DFT results

- TiWO5 (P-1): r2SCAN+U formation energy -2.64 eV/atom
- wurtzite GeSi (P6_3mc, No. 186): r²SCAN volume 21.3 Å³/atom